Simulation summary

Within LAK, ordered W$_{0.25}$Mo$_{0.75}$Se$_{2}$ (#187) is found to have a calculated direct band gap of 1.397 eV.